First-principles data

We ran r2SCAN+U on Nb3VO8 (space group Cm) and found that its mean Bader charge (Nb) is 2.69 e, its mean Bader charge (V) is 1.72 e and its mean Bader charge (O) is -1.22 e.
We ran r²SCAN on Ir2FeAl (space group P4/mmm) and found that its mean Bader charge (Ir) is -1.56 e, its mean Bader charge (Fe) is 0.86 e and its mean Bader charge (Al) is 2.26 e.
When HfRh5Ga4 (space group P4/mmm) is calculated with r²SCAN, the mean Bader charge (Hf) is 1.58 e, the mean Bader charge (Rh) is -0.84 e and the mean Bader charge (Ga) is 0.65 e.
We ran r²SCAN on LaY2S4 (space group Cmcm) and found that its mean Bader charge (La) is 1.84 e, its mean Bader charge (Y) is 1.93 e and its mean Bader charge (S) is -1.43 e.
When La2NiIr4Ge3 (space group P-4m2) is calculated with r²SCAN, the mean Bader charge (La) is 1.64 e, the mean Bader charge (Ni) is 0.07 e, the mean Bader charge (Ir) is -1.04 e and the mean Bader charge (Ge) is 0.27 e.
When SrCa2Ag (space group P4mm) is calculated with r²SCAN, the mean Bader charge (Sr) is 1.09 e, the mean Bader charge (Ca) is 0.35 e and the mean Bader charge (Ag) is -1.80 e.
We ran r2SCAN+rVV10 on Au2SbF8 (space group C2/m) and found that its mean Bader charge (Au) is 0.89 e, its mean Bader charge (Sb) is 3.41 e and its mean Bader charge (F) is -0.65 e.
When Zr2RuZn3 (space group R-3m) is calculated with r²SCAN, the mean Bader charge (Zr) is 1.29 e, the mean Bader charge (Ru) is -1.35 e and the mean Bader charge (Zn) is -0.41 e.